## HfSnO4 (I41/amd)
MACE-MPA-0 (machine-learned potential) results
remark: doubtful: the cell is unstable against strain in DFT
elastic modulus C11: 295.4 GPa
elastic modulus C12: 112.0 GPa
elastic modulus C13: 127.2 GPa
elastic modulus C33: 374.7 GPa
elastic modulus C44: 19.88 GPa

## Be3MgO4 (I-42m, #121), Ga on the Mg site, 1 in 8
DFT-PBE results
ΔE_sub: 4.4 eV